Simulation summary

| Formula | System | Theory | Remark | ¹⁷O quadrupole coupling constant (C_Q) [MHz] | Asymmetry parameter η of the electric field gradient tensor |
|---|---|---|---|---|---|
| am-InGaZnO4 | O atom (bonded to 2 In and 2 Ga; 3.44 Å from the defect) at interstitial H (charge -1; as a hydroxyl; nearest metals Zn at 2.2 Å, Zn at 2.3 Å, Ga at 2.4 Å, In at 2.7 Å and In at 3.0 Å) | r2SCAN | such values missed their lab check; a learned potential made the glass; it may ionize in a larger cell; metals trap two of the electrons, and in HSE06 such forms are almost never as stable as charge +1; includes a lasting rearrangement of the glass | -1.94 | 0.33 |